First-principles data

According to optB88-vdW//rev-vdW-DF2, the dissociation of adsorbed MoCl₅ into adsorbed MoCl₄ and Cl on C₂H₅-precovered Mo(110) (3.6 C₂H₅ per nm²) (surface cell area 1.12 nm²) (remark: the same calculation in rev-vdW-DF2 missed its lab check on clean surfaces' barriers; the layer rearranges into a higher form than its reference, and a lower one may exist; it may split as it lands; only an estimate, as no saddle converged; further bonds break past the saddle) has a reaction barrier measured from the adsorbed reactant of 0.23 eV.